Calculated properties

The etch step (*Si)3SiF + CF2(g) → (*Si)2SiF-CF2-*Si (CF2 inserting into the Si-Si back bond) on Si(111), with one F on each top Si atom (1.15 nm² cell) was studied in rev-vdW-DF2//r2SCAN+rVV10 (remark: r2SCAN+rVV10 missed its lab check on barriers), where its activation barrier (from the adsorbed state) equals 0.17 eV, its transition-state energy (relative to the separated reactants) equals 0.04 eV, its reverse barrier equals 1.03 eV and its overall barrier (largest rise from any state to a later one) equals 0.17 eV. The reaction O-H* + HfCl4 → O-HfCl3* + HCl (first ligand exchange) on AlN(10-10) with full OH coverage of the surface Al sites and full H coverage of the surface N sites (one per site) (periodic surface cell, 0.93 nm²) was studied in HSE06-D3(BJ)//r2SCAN+rVV10 (remark: r2SCAN+rVV10 missed its lab check on barriers; a lower path may exist), where its activation barrier (from the adsorbed state) equals 1.29 eV and its transition-state energy (relative to the separated reactants) equals -1.30 eV. Within rev-vdW-DF2//r2SCAN+rVV10, the reaction C2H2N3* + H2 → triazole + H* at a full inhibitor layer of 1,2,4-triazole (bound by triazole + OH* → C2H2N3* + H2O; 2.7 per nm²) on amorphous Al2O3 with 7.2 OH per nm² (1.11 nm² cell) (remark: r2SCAN+rVV10 missed its lab check on layers' densities and losses; one patch of a glass that a learned potential made; the slab has a lower form) is found to have an activation barrier (from the adsorbed state) of 2.59 eV, a transition-state energy (relative to the separated reactants) of 2.54 eV, a reaction energy (from the separated reactants to the adsorbed products) of 1.80 eV, a reaction energy (from the separated reactants to the separated products) of 2.54 eV and a desorption energy of the gaseous product of 0.75 eV. Within rev-vdW-DF2//r2SCAN+rVV10, the reaction Mo(MeCp)(CO)2(NO) → O* + C8H7MoNO2* (Mo(MeCp)(CO)2(NO) = dicarbonyl(methylcyclopentadienyl)(nitrosyl)molybdenum) on clean Co(0001) surface (simulation cell cross-section 0.84 nm²) (remark: r2SCAN+rVV10 missed its lab check on barriers; other bonds change too) is found to have an activation barrier (from the adsorbed state) of 0.61 eV and a transition-state energy (relative to the separated reactants) of -2.47 eV. The etch step (*O)2SiF2 + CF2(g) → (*O)SiF2-CF2-*O (CF2 inserting into the Si-O back bond) on α-quartz SiO2(0001) slab terminated with 9.7 fluorine atoms per nm² (supercell cross-section 1.44 nm²) was studied in RPBE//r2SCAN+rVV10 (remark: r2SCAN+rVV10 missed its lab check on barriers), where its activation barrier (from the adsorbed state) equals 1.14 eV, its transition-state energy (relative to the separated reactants) equals 1.25 eV, its reverse barrier equals 1.18 eV and its overall barrier (largest rise from any state to a later one) equals 1.25 eV. The reaction N-H* + SiMe2Cl2 → N-SiMe2Cl* + HCl (SiMe2Cl2 = dichlorodimethylsilane) on a-Si3N4 with 4.3 NH2/nm² and 4.3 NH/nm² (simulation cell cross-section 1.16 nm²) was studied in optB88-vdW//r2SCAN+rVV10 (remark: r2SCAN+rVV10 missed its lab check on barriers; its edge-sharing tetrahedra may be unusually reactive; one patch of a glass that a learned potential made; the slab has a lower form), where its activation barrier (from the adsorbed state) equals 0.58 eV and its transition-state energy (relative to the separated reactants) equals -0.10 eV. Within r2SCAN+rVV10, the reaction Ru(tmm)(CO)3 → Ru(tmm)(CO)2* + CO* (Ru(tmm)(CO)3 = tricarbonyl(trimethylenemethane)ruthenium) at a full inhibitor layer of CF3COOH (bound by CF3COOH → C2O2F3* + ½ H2; 5.6 per nm²) on pristine TiN(100) (simulation cell cross-section 1.78 nm²) (remark: not checked against measurements; from a constrained structure, not a true saddle; its electronic state is in doubt) is found to have an activation barrier (from the adsorbed state) of 5.68 eV. The reaction C2H5S* → C2H5* + S* at a full inhibitor layer of ethanethiol (bound by EtSH → C2H5S* + ½ H2; 5.9 per nm²) on clean Mo(110) surface (simulation cell cross-section 1.54 nm²) was studied in RPBE//r2SCAN+rVV10 (remark: r2SCAN+rVV10 missed its lab check on layers' densities and losses), where its activation barrier equals 1.06 eV. The reaction C (adatom) + Si (top layer) → C (top layer) + Si (adatom) (an adatom's exchange into the top layer) on bare Si(001)-(2×1) surface, biaxial strain +1.5% (periodic surface cell, 2.44 nm²) was studied in r2SCAN+rVV10 (remark: not checked against measurements; a bare dimer is flat rather than buckled in some state; on this stretched face a flat dimer may be lower), where its activation barrier (from the start of the path) equals 1.01 eV, its reverse barrier equals 1.40 eV and its overall barrier (largest rise from any state to a later one) equals 1.01 eV. Within rev-vdW-DF2//r2SCAN+rVV10, the etch step (*Si)2(*SiH)GeF + HF(g) → (*Si)2GeF2 + *SiH2 (HF breaking the Ge-Si dimer bond) on Si0.5Ge0.5(100)-(2×1), with one H on each dimer atom (initial bond lengths at one Ge site: Ge–F 1.76 Å, Ge–Si 2.40, 2.41, 2.45 Å, cell area 1.22 nm²) (remark: r2SCAN+rVV10 missed its lab check on barriers; one random arrangement of the alloy) is found to have an activation barrier (from the adsorbed state) of 1.44 eV, a transition-state energy (relative to the separated reactants) of 1.02 eV and a reverse barrier of 1.66 eV. Within rev-vdW-DF2//r2SCAN+rVV10, the reaction C2H5O* + H2 → EtOH + H* at a full inhibitor layer of ethanol (bound by EtOH → C2H5O* + ½ H2; 4.7 per nm²) on clean Cu(111) surface (simulation cell cross-section 1.48 nm²) (remark: r2SCAN+rVV10 missed its lab check on layers' densities and losses) is found to have an activation barrier (from the adsorbed state) of 0.50 eV, a transition-state energy (relative to the separated reactants) of 0.46 eV, a reaction energy (from the separated reactants to the adsorbed products) of -0.39 eV, a reaction energy (from the separated reactants to the separated products) of 0.05 eV and a desorption energy of the gaseous product of 0.45 eV. Within HSE06-D3(BJ)//r2SCAN+rVV10, the reaction O-H* + ZrCp(NMe2)3 → O-Zr(NMe2)3* + CpH (first ligand exchange) on hydroxylated monoclinic ZrO2(-111) with 4.5 bridging OH/nm² (periodic surface cell, 1.33 nm²) (remark: r2SCAN+rVV10 missed its lab check on barriers; a higher saddle may lie on the way; the saddle covers only a later part of the step) is found to have an activation barrier (from the start of the path) of 0.33 eV, a transition-state energy (relative to the separated reactants) of -2.67 eV, a reverse barrier (from the adsorbed products) of 0.79 eV and an overall barrier (largest rise from any state to a later one, desorption included) of 0.81 eV. Within HSE06-D3(BJ)//r2SCAN+rVV10, the reaction MoO2Br2 → MoO2Br* + Br* on a-WO3 surface (4.1 OH nm⁻²) representing the native oxide of tungsten (simulation cell cross-section 1.46 nm²) (remark: r2SCAN+rVV10 missed its lab check on barriers; a lower path may exist; a structure isn't fully relaxed; one patch of a glass that a learned potential made; the saddle may be that of another motion) is found to have an activation barrier (from the adsorbed state) of 0.28 eV and a transition-state energy (relative to the separated reactants) of -0.45 eV. Within HSE06-D3(BJ)//r2SCAN+rVV10, the reaction Ga(CH3)3(g) → Ga(CH3)2* + CH3* (dissociative adsorption; Ga(CH3)2 goes to the N atom and CH3 to the Ga atom) at two top atoms that surface each other across a trough (bare Ga and bare N) on clean GaN (10-10) facet (periodic surface cell, 1.32 nm²) (remark: r2SCAN+rVV10 missed its lab check on barriers) is found to have an activation barrier (from the adsorbed state) of 0.02 eV, a transition-state energy (relative to the separated reactants) of -1.77 eV and a reverse barrier of 0.35 eV. Within RPBE//r2SCAN+rVV10, the reaction CHO2* → H* + CO2 at a full inhibitor layer of HCOOH (bound by HCOOH → CHO2* + ½ H2; 7.6 per nm²) on clean Ru(0001) surface (simulation cell cross-section 1.57 nm²) (remark: r2SCAN+rVV10 missed its lab check on layers' densities and losses; a higher saddle may lie on the way) is found to have an activation barrier of 1.14 eV. Within r2SCAN+rVV10, the reaction O-ZnEt* + N2O → O-Zn(OEt)* + N2 (oxidant's insertion; following O-H* + ZnEt2 → O-ZnEt* + C2H6; the grafted Zn is bonded to one O and one OH of the surface) on wurtzite ZnO(0001) with a bridging hydroxyl coverage of 5.6 OH/nm² (periodic surface cell, 1.08 nm²) (remark: not checked against measurements; a structure isn't fully relaxed; the polar slab has an unscreened field) is found to have an activation barrier (from the adsorbed state) of 1.59 eV, a transition-state energy (relative to the separated reactants) of 1.21 eV, a reverse barrier (from the adsorbed products) of 4.12 eV and an overall barrier (largest rise from any state to a later one, desorption included) of 1.59 eV. The reaction Ga(CH3)3(g) → Ga(CH3)2* + CH3* (dissociative adsorption; Ga(CH3)2 goes to the N atom and CH3 to the In atom) at two bonded surface atoms (bare In and bare N) on clean InN (10-10) facet (periodic surface cell, 1.61 nm²) was studied in HSE06-D3(BJ)//r2SCAN+rVV10 (remark: r2SCAN+rVV10 missed its lab check on barriers), where its activation barrier (from the adsorbed state) equals 0.06 eV, its transition-state energy (relative to the separated reactants) equals -1.97 eV and its reverse barrier equals 0.77 eV. The reaction O-H* + MoO2Cl2 → O-MoO2Cl* + HCl (first ligand exchange) on hydroxylated rutile SnO2(110) with terminal OH at 4.7 nm⁻² and bridging OH at 4.7 nm⁻² (periodic surface cell, 1.29 nm²) was studied in RPBE//r2SCAN+rVV10 (remark: r2SCAN+rVV10 missed its lab check on barriers; sensitive to the slab's thickness), where its activation barrier (from the adsorbed state) equals 0.57 eV, its transition-state energy (relative to the separated reactants) equals 1.00 eV, its reverse barrier (from the adsorbed products) equals 0.23 eV and its overall barrier (largest rise from any state to a later one, desorption included) equals 1.00 eV. The reaction Cl* + H* → HCl(g) (recombinative desorption) at neighbouring atoms of two dimers in one row (Ge-Cl and Ge-H) on otherwise uncovered germanium (001) surface with 2×1 periodicity (periodic surface cell, 2.56 nm²) was studied in r2SCAN+rVV10 (remark: this method missed its lab check on barriers), where its activation barrier equals 1.39 eV, its reverse barrier (from the adsorbed products) equals 0.01 eV and its overall barrier (largest rise from any state to a later one, desorption included) equals 1.78 eV. Within optB88-vdW//r2SCAN+rVV10, the reaction C6H6N* + H2 → aniline + H* at a full inhibitor layer of aniline (bound by aniline + OH* → C6H6N* + H2O; 2.7 per nm²) on a-TiO2 (4.1 OH/nm²) (simulation cell cross-section 1.46 nm²) (remark: r2SCAN+rVV10 missed its lab check on layers' densities and losses; one patch of a glass that a learned potential made) is found to have an activation barrier (from the adsorbed state) of 1.20 eV, a transition-state energy (relative to the separated reactants) of 1.01 eV, a reaction energy (from the separated reactants to the adsorbed products) of 0.29 eV, a reaction energy (from the separated reactants to the separated products) of 1.61 eV and a desorption energy of the gaseous product of 1.32 eV. Within r2SCAN on r2SCAN+rVV10 geometries, the reaction Si-Si + H2 → Si-H + H-Si of one molecule with one Si-Si bond in amorphous H12Si108 (a-Si:H, 10 at.% H) (attack on Si with 4 Si neighbours at one 2.34 Å bond chosen for a low-lying transition state, the departing Si having 4 Si neighbours at 93°, 104° and 139° to the bond) (remark: barely checked against measurements; a learned potential made the glass; other bonds change too; probably about 0.2 eV too low, to judge by coupled cluster on molecules; the highest of 3 saddles) is found to have an activation barrier (from the molecule's lowest state beside the bond) of 0.63 eV. The reaction Hf(NMe2)4 → Hf(NMe2)3* + NMe2* (Hf(NMe2)4 = tetrakis(dimethylamido)hafnium) on clean Pt(111) surface (simulation cell cross-section 1.07 nm²) was studied in rev-vdW-DF2//r2SCAN+rVV10 (remark: r2SCAN+rVV10 missed its lab check on barriers; a higher saddle may lie on the way; crowded by its periodic images; its electronic state is in doubt), where its activation barrier (from the adsorbed state) equals 0.92 eV and its transition-state energy (relative to the separated reactants) equals -2.56 eV. The reaction Cl* + H* → HCl(g) (recombinative desorption) at neighbouring atoms of two dimers in one row (Si-Cl and Si-H) on otherwise H-covered Si(001)-2×1, with one As atom in the nearest like top site that isn't bonded to the site (no H on As, 2.36 nm² cell) was studied in HSE06-D3(BJ)//r2SCAN+rVV10 (remark: r2SCAN+rVV10 missed its lab check on barriers), where its activation barrier equals 2.96 eV, its reverse barrier (from the adsorbed products) equals 0.07 eV and its overall barrier (largest rise from any state to a later one, desorption included) equals 3.14 eV. Within rev-vdW-DF2//r2SCAN+rVV10, the reaction LaCp3 → C15H14La* + H* (by C-H scission; LaCp3 = tris(cyclopentadienyl)lanthanum) on clean W(110) surface (simulation cell cross-section 1.13 nm²) (remark: r2SCAN+rVV10 missed its lab check on barriers; crowded by its periodic images; the adsorbed molecule has a nearly broken bond) is found to have an activation barrier (from the adsorbed state) of 0.17 eV.